First-principles data

NaSn3 (Pm-3m); DFT (r2SCAN); net spin moment 0.0 μB/atom
MgCdTe2 (I-42d); r²SCAN+rVV10; net spin moment 0.0 μB/atom
Cu2TeS2 (C2/m); r²SCAN+rVV10; net spin moment 0.0 μB/atom
ordered In0.5Al0.5Bi (I-42d); DFT (r2SCAN); net spin moment 0.0 μB/atom
Cu2ZnGeSe2S2 (Pmn2_1); HSE06+D3; net spin moment 0.0 μB/atom
TaMn2Pt9 (P4/mmm); DFT (r2SCAN); net spin moment 0.8 μB/atom
Cs2Pt3Se4 (Fmmm); DFT (r2SCAN); net spin moment 0.0 μB/atom
Th4N (Pm-3m); DFT (r2SCAN); net spin moment 0.0 μB/atom
La5Si2Te2 (Cmce); DFT (r2SCAN); net spin moment 0.0 μB/atom
Zn2GeTe4 (I-4); r²SCAN+rVV10; net spin moment 0.0 μB/atom
NdBO3 (Pnma); r²SCAN+rVV10 (remark: 4f moments left out); net spin moment 0.0 μB/atom
BaGa2As2O7 (R32); DFT (r2SCAN); net spin moment 0.0 μB/atom
RbGa(SeO4)2 (P321); r²SCAN+rVV10; net spin moment 0.0 μB/atom
Sc4GaTe (Pnma); DFT (r2SCAN) (remark: the magnetic order is undecided); net spin moment 0.0 μB/atom
Heusler LiAg2Sn (Fm-3m); DFT (PBEsol); net spin moment 0.0 μB/atom
Li2O (Fm-3m); hybrid DFT (HSE06); net spin moment 0.0 μB/atom